crystal & case & method & remark & result \\
\hline
clean MgO(100) slab & surface Mg atom (bonded to 5 O, and to Cl of the adsorbate; 0.1 Å above the adsorbate-free surface's top heavy atom; one of 2 alike) beside the adsorbed product of the step Si2Cl6 → SiCl3* + SiCl3* (SiCl3 = trichlorosilyl), at a coverage of 0.71/nm² & r2SCAN ΔSCF on r2SCAN+rVV10 geometries & its lab check passed, but had no case like this; its calibration, in a metal, may not carry over; the product may have lower forms & EB(Mg 2p3/2) (adsorbate-free surface E_vac = 0, calibrated to one experimental line) 53.69 eV \\
bare (110)-oriented molybdenum surface & Mg atom (bonded to 4 C, and to 3 Mo of the surface) of intact adsorbed MgCp2, at a coverage of 0.89/nm² & PBEsol ΔSCF on r2SCAN+rVV10 geometries & its lab check passed, but had no case like this; partly dissociated, with a bond stretched by over 18%; its calibration, in a metal, may not carry over & BE(Mg 2p3/2) relative to the Fermi edge with single-line experimental calibration 49.71 eV \\
hydroxylated m-ZrO2(-111) slab with 4.5 bridge-bonded OH per nm² of surface & Mg atom (bonded to 5 C, and to 2 O of the surface) of intact adsorbed MgCp2, at a coverage of 0.75/nm² & r2SCAN ΔSCF on r2SCAN+rVV10 geometries & its lab check passed, but had no case like this; partly dissociated, with a bond stretched by over 18%; its calibration, in a metal, may not carry over; a bond of the surface opens & EB(Mg 2p3/2) (adsorbate-free surface E_vac = 0, calibrated to one experimental line) 54.86 eV \\